RbLaSeS (No. 160), 600 K by r2SCAN+rVV10 → lattice thermal conductivity 1.4 W/m·K, κ_lat without phonon-isotope scattering 1.4 W/m·K, lattice thermal conductivity at a grain size of 100 nm 1.2 W/m·K, thermal diffusivity of the lattice 1.1 mm²/s, CV 1.28 MJ/(m³ K), anharmonic phonon linewidth as a percentage of phonon frequency (weighted by heat capacity) 3.6
CaY2Si2S8 (No. 9), 300 K by r²SCAN → lattice thermal conductivity 0.61 W/m·K, κ_lat without phonon-isotope scattering 0.61 W/m·K, lattice thermal conductivity at a grain size of 100 nm 0.57 W/m·K, thermal diffusivity of the lattice 0.38 mm²/s, CV 1.61 MJ/(m³ K), anharmonic phonon linewidth as a percentage of phonon frequency (weighted by heat capacity) 5.3
LiSrBO3 (No. 14), 300 K by r²SCAN → κph ∥ a 2.4 W/m·K, b-axis lattice thermal conductivity 3.6 W/m·K, lattice thermal conductivity along the c axis 2.8 W/m·K
pyrite-type SnN2, 300 K by r²SCAN → lattice thermal conductivity 57 W/m·K, κ_lat without phonon-isotope scattering 64 W/m·K, lattice thermal conductivity at a grain size of 100 nm 19 W/m·K, thermal diffusivity of the lattice 22 mm²/s, CV 2.56 MJ/(m³ K), anharmonic phonon linewidth as a percentage of phonon frequency (weighted by heat capacity) 0.48
CaLa2Te4 (P2/m), at 600 K by r2SCAN+rVV10 → κph ∥ a 0.94 W/m·K, b-axis lattice thermal conductivity 1.4 W/m·K, lattice thermal conductivity along the c axis 1.2 W/m·K
epsilon-iron(III) oxide, 300 K by r2SCAN+U → lattice thermal conductivity 3.9 W/m·K, κ_lat without phonon-isotope scattering 3.9 W/m·K, lattice thermal conductivity at a grain size of 100 nm 3.0 W/m·K, thermal diffusivity of the lattice 1.3 mm²/s, CV 2.97 MJ/(m³ K), anharmonic phonon linewidth as a percentage of phonon frequency (weighted by heat capacity) 2.3 [measured: Fe2O3 (hematite, R-3c): thermal conductivity 11.28 W/(m K) (293 K)]
SrLaMgTaO6 (Pc), at 600 K by r²SCAN → κph ∥ a 2.2 W/m·K, b-axis lattice thermal conductivity 1.9 W/m·K, lattice thermal conductivity along the c axis 2.1 W/m·K
ZnIn2Te2Se2 (No. 5), 300 K by r2SCAN+rVV10 → lattice thermal conductivity 4.2 W/m·K, κ_lat without phonon-isotope scattering 4.2 W/m·K, lattice thermal conductivity at a grain size of 100 nm 2.4 W/m·K, thermal diffusivity of the lattice 3.2 mm²/s, CV 1.32 MJ/(m³ K), anharmonic phonon linewidth as a percentage of phonon frequency (weighted by heat capacity) 1.0